| Crystal | Space group | Case | Functional | Remark | Result | experiment |
|---|---|---|---|---|---|---|
| tetragonal PdRb2Br4 | P4/mmm | - | r2SCAN, of the electrons alone, at long wavelengths | - | birefringence Δn 0.203; optical index n 1.715 | - |
| ilmenite-type MnNaCl3 | - | - | r2SCAN+U+rVV10 | the magnetic order is undecided | largest local moment 4.49 μ_B; saturation magnetization 0.00 T; energetic preference for ferromagnetism over the lowest-lying alternative ordering 0.0 meV per magnetic atom | - |
| orthorhombic In2RhLa | Cmcm | - | r2SCAN, harmonic | - | lowest zone-center optical phonon frequency from r2SCAN (imaginary modes shown as negative) 74 1/cm; highest Γ-point phonon frequency without LO-TO splitting (r2SCAN) 157 1/cm; minimum r2SCAN phonon frequency at cell-doubling zone-boundary points (negative if imaginary) -10 1/cm; r2SCAN imaginary soft-mode frequency (most negative value, 0 if none) -10 1/cm; highest phonon frequency calculated with r2SCAN 167 1/cm | - |
| V5NiGe2 | I4/mcm | - | DFT (PBEsol) | - | E_f -0.36 eV/atom | - |
| tetragonal SrBrCl | P4/nmm | - | hybrid DFT (HSE06) | - | calculated band gap Eg 5.62 eV | - |
| monoclinic Cs2TeS3 | P21/c | - | hybrid DFT (HSE06) | - | calculated lowest direct bandgap 3.35 eV | - |
| cubic perovskite NbBaO3 | Pm-3m | - | isotropic Eliashberg theory in r2SCAN | - | superconducting Tc within the isotropic approximation to Eliashberg theory 0.0 K | - |
| hexagonal KSb4O6Br | P6/mmm | - | r2SCAN+rVV10 | - | magnetization M 0.00 Bohr magnetons per atom | - |
| monoclinic P2Se2S | C2 | - | r2SCAN, of the electrons alone | - | optical index n 2.649; birefringence Δn 0.760 | - |
| CdSiAs2 | Pna21 | - | DFT (r2SCAN) | - | r2SCAN electronic dielectric constant 10.95 | CdSiAs2 (I-42d): electronic permittivity = 11.6 (in the basal plane) |
| orthorhombic LiSbS2 | Cmc21 | - | r2SCAN+rVV10 | without LO-TO splitting | top zone-centre optical mode 339 1/cm | - |
| monoclinic OsPS | P21/c | temperature: 300 | Boltzmann equation in PET-MAD, on a structure that the potential relaxed and DFT didn't | - | average phonon thermal conductivity at 300 K from Boltzmann transport with an ML potential 29.24 W/mK; phonon thermal conductivity in the direction of highest conductivity at 300 K from Boltzmann transport calculations with an ML potential 32.61 W/mK; LTC in the most thermally resistive direction at 300 K from the phonon Boltzmann equation with MLIP force constants 24.67 W/mK; lattice thermal conductivity anisotropy ratio κ_max/κ_min at 300 K (BTE, machine-learned potential) 1.32; directionally averaged lattice thermal conductivity κL of the isotopically pure crystal at 300 K from the phonon BTE with an ML potential 29.77 W/mK; average fractional linewidth Γ/ω at T = 300 K from the phonon BTE with an ML potential 0.4 % | - |